At the revPBE+D3 level, CsKTeCl₆ (F-43m) (remark: doubtful: the cell and its end members may not have kept one structure) shows an energy of mixing from Cs2TeCl6 and K2TeCl6 in the Fm-3m structure of 9.879 meV/atom.